Simulation summary

| Formula | Symmetry | System | Functional | Remark | Result |
|---|---|---|---|---|---|
| Cs4FrHBr4 | I4/m, No. 87 | uniaxially strained by +1.5% along [100] | HSE | - | lattice parameter c 7.250 Å; D_calc 3.726 g cm⁻³; mean nearest-neighbour distance 3.523 Å; shortest Cs–neighbor distance in the first coordination shell 3.412 Å; longest Cs–neighbour distance in the first coordination sphere 3.821 Å; avg. transverse strain ε_T -0.362 % |
| Na2SiSeO6 | R3 | +2.25% biaxial strain in the (11-20) plane | GGA-PBEsol | - | ε(0) 8.6 |
| MoAu6Al | P4/mmm | - | HISS | not the ground state | density of states N(E) averaged over approximately E_F ± 0.2 eV 0.344 states/eV per atom; spin polarization near E_F -6.18 %; largest on-site spin moment 3.355 μ_B |
| AlAgCa2S4 | I-42m, No. 121 | - | r²SCAN | - | cell volume per atom 26.0 A^3/atom |
| SnInCu | P4/nmm, No. 129 | - | HSE12 | doubtful: it includes the strain energy of another functional's geometry | energy relative to the F-43m phase 13.35 meV per atom |
| MnCaBr4Cl2 | C2, No. 5 | - | rVV10 | - | CBM effective mass 0.82 m0 |
| In2Ir | P4/mmm, No. 123 | - | SevenNet-l3i5 (machine-learned potential) | doubtful: it relaxed to a cell whose proportions differ from the given one's by over 8% | bulk elastic modulus 85 GPa |
| HfYSbO6 | P312, No. 149 | - | GGA-PBEsol | - | CBM effective mass 0.46 m0 |
| HgPbSe2 | R3m, No. 160 | - | r2SCAN+rVV10 | - | cell volume per atom 32.4 A^3/atom |
| GaAgBe2Se4 | I-42m, No. 121 | - | r²SCAN | without LO-TO splitting | highest Γ-point phonon frequency 481 1/cm |
| AlMg | Pm-3m, No. 221 | - | AM05 | without LO-TO splitting | highest Γ-point phonon frequency 276 1/cm |
| Zr6CN5 | P-3m1, No. 164 | - | r²SCAN | - | E_form -1.81 eV atom⁻¹ |